Task: estimate the r²SCAN result for a Mo-on-Ta substitution in B-Ta2O5 (remark: the spin is unsure).
Answer: m_loc(Mo), q = -1, PAW-sphere projection 1.52 μ_B, m_loc(Mo), q = -2, PAW-sphere projection 2.22 μ_B and m_loc(Mo), q = -3, PAW-sphere projection 1.76 μ_B

Q: What does r²SCAN+SOC give for MoSi2-type Zr2Pd (space group I4/mmm) (r2SCAN structure)?
A: The G/A (ballistic) across (001) is 0.547 ×10¹⁵ S/m², the G/A (ballistic) across (100) is 0.609 ×10¹⁵ S/m², the G/A (ballistic) across (110) is 0.595 ×10¹⁵ S/m², the G/A (ballistic) across (101) is 0.604 ×10¹⁵ S/m² and the G/A (ballistic) across (111) is 0.594 ×10¹⁵ S/m².

Task: estimate the rev-vdW-DF2 result for oxygen adatom on a free-standing trigonal-prismatic (2H) MoSe2 monolayer.
Answer: lowest-energy charge state for a mid-gap Fermi level 0.00 e

Q: What does RPBE on rescaled PBEsol geometries give for the surface step with line direction [010] on the (100) plane of Ir (space group Fm-3m) (unreconstructed, one layer high) (remark: the same calculation in r2SCAN+rVV10 missed its lab check; not converged with the slab's thickness or the k-mesh)?
A: The step energy per unit length normalized to that of the step along [011] is 2.01.